| crystal | symmetry | case | theory | remark | result |
|---|---|---|---|---|---|
| As2Se3 | C2/m | interstitial Ni | hybrid DFT (HSE06) | a lower state may be missing; less sure for a partly filled d or f shell; this method missed its lab check | transition level above valence band (+2/+1) 0.40 eV; transition level below conduction band (+2/+1) 0.62 eV; transition level above valence band (+1/0) 0.86 eV; transition level below conduction band (+1/0) 0.16 eV |
| HfZrO<sub>4</sub> | Cmmm, #65 | P interstitial | hybrid DFT (HSE06) | a lower state may be missing; a charge may not be stable; the host's gap may be too narrow; this method missed its lab check | transition level above valence band (-3/-4) 4.80 eV; transition level below conduction band (-3/-4) 0.52 eV; transition level above valence band (-4/-5) 4.88 eV; transition level below conduction band (-4/-5) 0.43 eV |
| diamond cubic Si | - | H interstitial neighboring a Sb substitutional, ground-state structure at each charge state q | hybrid DFT (HSE06) | the pair may not be bound | transition level above valence band (+2/0) 0.04 eV; pressure coefficient of the transition level's height above the valence band (+2/0) -24 meV/GPa; pressure coefficient of the transition level's depth below the conduction band (+2/0) 7 meV/GPa |
| alpha-Si<sub>3</sub>N<sub>4</sub> | - | Mg interstitial | DD-RSH-CAM | a lower state may be missing; this method missed its lab check | transition level above valence band (+2/0) 4.89 eV; transition level below conduction band (+2/0) 2.37 eV |
| GeAsSe | Pnna, #52 | H atom occupying a Se lattice site | hybrid DFT (HSE06) | a charge may not be stable; this method missed its lab check | transition level above valence band (+1/0) 1.11 eV; transition level below conduction band (+1/0) 1.20 eV; transition level above valence band (0/-1) 1.31 eV; transition level below conduction band (0/-1) 1.00 eV |
| bixbyite In<sub>2</sub>O<sub>3</sub> | - | O self-interstitial neighboring the O self-interstitial, ground-state structure at each charge state q | HSEsol | the pair may not be bound; not checked against measurements | transition level above valence band (+2/+1) 0.79 eV; pressure coefficient of the transition level's height above the valence band (+2/+1) -1 meV/GPa; pressure coefficient of the transition level's depth below the conduction band (+2/+1) 35 meV/GPa |
| hexagonal CdS | - | Al interstitial | r2SCAN+rVV10 with HSE06 band edges + a hydrogenic model with r2SCAN's band mass | a lower state may be missing; the guest may have taken a host atom's site | transition level above valence band (+1/0) 2.20 eV; transition level below conduction band (+1/0) 0.03 eV |
| Cr_ad on free-standing ML 2H-WSe<sub>2</sub> | - | - | dielectric-dependent range-separated hybrid r2SCAN | such values missed their lab check | transition level above valence band (+1/0) 1.26 eV; transition level below conduction band (+1/0) 1.31 eV; transition level relative to the vacuum level (+1/0) -4.50 eV |
| O-site N dopant in amorphous InGaZnO (In/Ga/Zn = 3/1/1) | - | O site, first coordination shell in the undefected structure: 3 In at 2.06, 2.06, 2.17 Å | DFT (r2SCAN) | a learned potential made the glass; not checked against measurements, and a related check on crystals missed; one site in one model | transition level above valence band (+1/-1) 0.86 eV |
| Cl_ad on free-standing ML 2H-MoTe<sub>2</sub> | - | - | hybrid DFT (HSE06) | such values missed their lab check | transition level above valence band (+1/0) 0.38 eV; transition level below conduction band (+1/0) 1.19 eV; transition level relative to the vacuum level (+1/0) -4.83 eV; transition level above valence band (0/-1) 0.60 eV; transition level below conduction band (0/-1) 0.97 eV; transition level relative to the vacuum level (0/-1) -4.62 eV |
| tungstenite (WS<sub>2</sub>) | P6<sub>3</sub>/mmc, #194 | Si atom occupying a S lattice site | hybrid DFT (HSE06) | may be too deep | transition level above valence band (0/-1) 0.30 eV; transition level below conduction band (0/-1) 1.29 eV; transition level above valence band (-1/-2) 1.25 eV; transition level below conduction band (-1/-2) 0.34 eV |
| monoclinic HfO<sub>2</sub> | - | O vacancy defect, at the O site with 4 Hf neighbors (average distance 2.20 Å), spin moment 1 μB in the -1 charge state and 2 μB in the -2 charge state | DD-r2SCAN | the spin is unsure | transition level above valence band (-1/-2) 6.16 eV; transition level below conduction band (-1/-2) 0.42 eV |
| ferroelectric LiNbO<sub>3</sub> | R3c, #161 | Ru interstitial | G₀W₀@r2SCAN + r2SCAN relaxation energies | a lower state may be missing; less sure for a partly filled d or f shell; a charge may not be stable; the host's gap is unsure; the guest may have taken a host atom's site; not converged with the cell's size; not checked against measurements | transition level above valence band (+3/+2) 2.96 eV |
| Re_Hf point defect in suspended monolayer 1T-HfSe<sub>2</sub> | - | - | hybrid DFT (HSE06) | such values missed their lab check | transition level above valence band (0/-1) 1.16 eV; transition level below conduction band (0/-1) 0.20 eV; transition level relative to the vacuum level (0/-1) -4.97 eV; transition level above valence band (-1/-2) 1.58 eV; transition level below conduction band (-1/-2) -0.22 eV; transition level relative to the vacuum level (-1/-2) -4.56 eV |
| α-quartz SiO<sub>2</sub> | - | C atom occupying a Si lattice site | hybrid DFT (HSE06) | a charge may not be stable; the carriers may be the host's own; the host's gap may be too narrow | transition level above valence band (+2/+1) 0.77 eV; transition level below conduction band (+2/+1) 7.05 eV |
| zinc blende SiGe | - | Tc atom occupying a Si lattice site, alloy with ordered site occupancy, spin-only moment 1 μ_B at charge state 0, 0 μ_B at charge state -1 | HISS | this method missed its lab check | transition level above valence band (0/-1) 0.69 eV; transition level below conduction band (0/-1) 0.67 eV |
| zinc blende InP | F-43m, #216 | Sb atom occupying an In lattice site | r2SCAN+rVV10 with HSE06 band edges | - | transition level above valence band (+2/+1) 0.72 eV; transition level below conduction band (+2/+1) 0.69 eV; transition level above valence band (+1/0) 1.15 eV; transition level below conduction band (+1/0) 0.27 eV |
| Bi_Cl point defect in suspended monolayer BiOCl | - | - | r2SCAN+rVV10 | such values missed their lab check | transition level above valence band (0/-1) 2.16 eV; transition level below conduction band (0/-1) 1.03 eV; transition level relative to the vacuum level (0/-1) -5.55 eV; transition level above valence band (-1/-2) 2.44 eV; transition level below conduction band (-1/-2) 0.75 eV; transition level relative to the vacuum level (-1/-2) -5.27 eV |
| cubic Sc2O3 | Ia-3 | As on O's site | G₀W₀@r2SCAN + r2SCAN relaxation energies | an unsure finite-size correction; the host's gap may be too narrow; not converged with the cell's size; not checked against measurements | transition level above valence band (+5/+4) 1.96 eV; transition level above valence band (+4/+3) 2.09 eV |
| zinc-blende GaP | F-43m | interstitial Fe | DD-RSH-CAM | a lower state may be missing; a less sure level; less sure for a partly filled d or f shell; this method missed its lab check | transition level above valence band (+2/+1) 1.08 eV; transition level below conduction band (+2/+1) 1.24 eV |
| Se on Ga's site in free-standing monolayer GaSe | - | - | dielectric-dependent range-separated hybrid r2SCAN | such values missed their lab check | transition level above valence band (+1/0) 0.81 eV; transition level below conduction band (+1/0) 2.92 eV; transition level relative to the vacuum level (+1/0) -5.98 eV; transition level above valence band (0/-1) 1.60 eV; transition level below conduction band (0/-1) 2.14 eV; transition level relative to the vacuum level (0/-1) -5.19 eV |
| rhombohedral YOF | R-3m, #166 | P atom occupying a F lattice site | hybrid DFT (HSE06) | an unsure finite-size correction; the host's gap may be too narrow | transition level above valence band (+6/+4) 2.40 eV; transition level below conduction band (+6/+4) 4.23 eV |
| 3C-SiC | - | P interstitial | hybrid DFT (HSE06) | a lower state may be missing; a charge may not be stable; the guest may have taken a host atom's site; this method missed its lab check | transition level above valence band (+3/+2) 1.01 eV; transition level below conduction band (+3/+2) 1.22 eV |
| alpha-Al2O3 | R-3c | interstitial Ru, net spin 1 μB at charge +3 and 0 μB at charge +2, in a metastable form at charge +2 | HISS | this method missed its lab check | transition level above valence band (+3/+2) 2.92 eV; transition level below conduction band (+3/+2) 6.53 eV |
| tetragonal perovskite BaTiO<sub>3</sub> | - | S atom occupying an O lattice site, Wyckoff 1b site, 2-fold coordinated by Ti, mean neighbour distance 2.05 Å | G₀W₀@r2SCAN + r2SCAN relaxation energies | the perfect host is probably unstable at 0 K; the host's gap is unsure; not converged with the cell's size; not checked against measurements | transition level above valence band (+3/+2) 0.26 eV |
| isolated O adatom on an unsupported WSi<sub>2</sub>N<sub>4</sub> monolayer | - | - | rev-vdW-DF2 | such values missed their lab check | transition level above valence band (+1/0) -0.54 eV; transition level below conduction band (+1/0) 2.62 eV; transition level relative to the vacuum level (+1/0) -5.88 eV; transition level above valence band (0/-1) 0.52 eV; transition level below conduction band (0/-1) 1.56 eV; transition level relative to the vacuum level (0/-1) -4.83 eV |
| GeSi<sub>3</sub> | P-4m2, #115 | Ba atom occupying a Ge lattice site, ordered alloy | DD-RSH-CAM | a charge may not be stable; this method missed its lab check | transition level above valence band (-1/-2) 0.84 eV; transition level below conduction band (-1/-2) 0.05 eV |
| fluorite CaF<sub>2</sub> | - | F vacancy defect neighboring a Ca vacancy defect, ground-state structure at each charge state q | hybrid DFT (HSE06) | not checked against measurements | transition level above valence band (0/-1) 1.45 eV; pressure coefficient of the transition level's height above the valence band (0/-1) 29 meV/GPa; pressure coefficient of the transition level's depth below the conduction band (0/-1) 47 meV/GPa |
| rutile TiO<sub>2</sub> | - | Ru atom occupying a Ti lattice site | hybrid DFT (HSE06) | less sure for a partly filled d or f shell; the host's gap is unsure | transition level above valence band (+1/0) 1.60 eV; transition level below conduction band (+1/0) 1.81 eV; transition level above valence band (0/-1) 2.15 eV; transition level below conduction band (0/-1) 1.25 eV; transition level above valence band (-1/-2) 2.73 eV; transition level below conduction band (-1/-2) 0.68 eV |
| Ni on Mo's site in free-standing monolayer 2H-MoSe2 | - | - | r2SCAN+rVV10 | such values missed their lab check | transition level above valence band (-1/-2) 1.89 eV; transition level below conduction band (-1/-2) -0.32 eV; transition level relative to the vacuum level (-1/-2) -3.69 eV |
| anosovite-type Ta<sub>3</sub>N<sub>5</sub> | - | Cu atom occupying a Ta lattice site, 8f site, 6-fold N coordination, ⟨d⟩ = 2.09 Å | DD-RSH-CAM | less sure for a partly filled d or f shell; this method missed its lab check | transition level above valence band (+2/+1) 0.58 eV; transition level below conduction band (+2/+1) 1.72 eV; transition level above valence band (+1/-3) 1.39 eV; transition level below conduction band (+1/-3) 0.91 eV |
| Cu_Zr point defect in suspended monolayer 1T-ZrS<sub>2</sub> | - | - | r2SCAN+rVV10 | such values missed their lab check | transition level above valence band (0/-1) 0.59 eV; transition level below conduction band (0/-1) 0.95 eV; transition level relative to the vacuum level (0/-1) -6.21 eV; transition level above valence band (-1/-2) 1.27 eV; transition level below conduction band (-1/-2) 0.27 eV; transition level relative to the vacuum level (-1/-2) -5.53 eV |